## monoclinic hafnia in P2$_1$/c, barium atom occupying a hafnium lattice site, charge -1, spin 1/2, about C1 symmetry, nucleus: Hf with 7 O at 2.02 to 2.32 Å, 2.12 Å from the atom with the most spin
HSE06 results
remark: this charge is never the stable one
Voronoi atomic spin population ρ: 0.002 electrons
d-orbital spin population in the atom's PAW sphere: 0.001 electrons